DFT results

| compound | system | functional | remark | thermodynamic energy threshold E$_{thr}$ at 0 K [eV] |
|---|---|---|---|---|
| gas-phase dissociative ionization e⁻ + InMe(CF3) → InMe + CF3⁺ + 2 e⁻ | - | CCSD(T)//ωB97X-D3(BJ) | not checked against measurements | 10.18 |
| TaCl⁺ formation from gas-phase TaHCl (e⁻ + TaHCl → TaCl⁺ + H + 2e⁻) | - | CCSD(T)//ωB97X-D3(BJ) | not checked against measurements; a ground state's spin is unsure | 10.34 |
| gas-phase dissociative ionization e⁻ + RhMe(CO) → RhMe + CO⁺ + 2 e⁻ | - | ωB97M-V//ωB97X-D3(BJ) | not checked against measurements; a ground state's spin is unsure | 16.04 |
| gas-phase dissociative ionization e⁻ + BMe(OMe) → B(OMe) + CH3⁺ + 2 e⁻ | - | r2SCAN-D4//ωB97X-D3(BJ) | not checked against measurements | 12.71 |
| the gas-phase ion-pair formation e⁻ + GaH3(CO) → GaH3⁻ + CO⁺ + e⁻ | - | r2SCAN-D4//ωB97X-D3(BJ) | not checked against measurements | 13.79 |
| the gas-phase dissociative electron attachment e⁻ + TeCl(OMe) → Te(OMe) + Cl⁻ | - | r2SCAN-D4//ωB97X-D3(BJ) | not checked against measurements | -0.81 |
| gas-phase dissociative ionization e⁻ + MgCl(SMe) → Mg(SMe)⁺ + Cl + 2 e⁻ | - | CCSD(T)//ωB97X-D3(BJ) | not checked against measurements | 11.83 |
| gas-phase dissociative electron attachment e⁻ + TaCl4(OSiMe3) → TaCl3(OSiMe3)⁻ + Cl | - | B2GP-PLYP-D3(BJ)//ωB97X-D3(BJ) | not checked against measurements | 2.53 |
| LuO⁺ formation from gas-phase LuOCl (e⁻ + LuOCl → LuO⁺ + Cl + 2e⁻) | - | r2SCAN-D4//ωB97X-D3(BJ) | not checked against measurements | 11.36 |
| dissociative (e,2e) reaction of gas-phase PH$_{2}$Cl leading to neutral PH$_{2}$ and the Cl⁺ ion | - | PBE0-D3(BJ)//ωB97X-D3(BJ) | not checked against measurements | 16.28 |
| dissociative attachment process e + GaH$_{2}$I → I + GaH$_{2}$⁻ in the gas phase | - | B2GP-PLYP-D3(BJ)//ωB97X-D3(BJ) | not checked against measurements | 2.24 |
| the gas-phase dissociative ionization e⁻ + InH2I → InH2 + I⁺ + 2 e⁻ | - | CCSD(T)//ωB97X-D3(BJ) | not checked against measurements | 13.28 |
| Cl⁻ + AlCl(NC4H8)⁺ ion-pair channel of gas-phase AlCl2(NC4H8) under electron impact | ligand: pyrrolidino | B2GP-PLYP-D3(BJ)//ωB97X-D3(BJ) | not checked against measurements | 8.44 |
| dissociative (e,2e) reaction of gas-phase Zn(O$_{2}$CH)$_{2}$ leading to neutral Zn(O$_{2}$CH) and structurally rearranged O$_{2}$CH⁺ | - | B2GP-PLYP-D3(BJ)//ωB97X-D3(BJ) | not checked against measurements | 11.97 |
| gas-phase dissociative ionization e⁻ + TaCl4(OPh) → TaCl4 + OPh⁺ + 2 e⁻ | - | ωB97M-V//ωB97X-D3(BJ) | not checked against measurements | 11.73 |
| polar dissociation of an isolated SiHClBr$_{2}$ molecule to SiHClBr⁺ and Br⁻ by electron impact | - | r2SCAN-D4//ωB97X-D3(BJ) | not checked against measurements | 8.34 |
| gas-phase dissociative ionization e⁻ + YH(OMe)2 → YH(OMe) + OCH3⁺ (rearranged) + 2 e⁻ | - | ωB97M-V//ωB97X-D3(BJ) | not checked against measurements | 12.13 |
| gas-phase dissociative electron attachment e⁻ + IrCp(NMe3) → Ir(NMe3) + Cp⁻ | - | B2GP-PLYP-D3(BJ)//ωB97X-D3(BJ) | not checked against measurements; spin-contaminated | 1.81 |
| electron ionization of gaseous CH$_{3}$CF$_{2}$CH$_{3}$ with neutral loss of CH$_{3}$CF$_{2}$ to leave CH$_{3}$⁺ and 2 free electrons | parent molecule: 2,2-difluoropropane | B2GP-PLYP-D3(BJ)//ωB97X-D3(BJ) | this method's mean absolute error is over its lab check's limit | 13.73 |
| gas-phase dissociative ionization e⁻ + Hacnac → CH3NHC(CH2)CHC(O)CH3⁺ (rearranged) + H + 2 e⁻ | parent molecule: 4-methylamino-3-penten-2-one | CCSD(T)//ωB97X-D3(BJ) | - | 10.82 |
| gas-phase dissociative ionization e⁻ + ZnEt(OMe) → ZnEt⁺ + OCH3 + 2 e⁻ | - | B2GP-PLYP-D3(BJ)//ωB97X-D3(BJ) | not checked against measurements | 10.60 |
| dissociative attachment process e + WH$_{2}$F$_{4}$ → H + WHF$_{4}$⁻ in the gas phase | - | CCSD(T)//ωB97X-D3(BJ) | not checked against measurements | -0.31 |
| the gas-phase dissociative ionization e⁻ + Al(AsH3) → Al⁺ + AsH3 + 2 e⁻ | - | PBE0-D3(BJ)//ωB97X-D3(BJ) | not checked against measurements | 6.43 |
| gas-phase dissociative ionization e⁻ + Bi(OtBu) → Bi⁺ + OtBu + 2 e⁻ | - | CCSD(T)//ωB97X-D3(BJ) | not checked against measurements; an atom's spin-orbit lowering may be too small | 9.57 |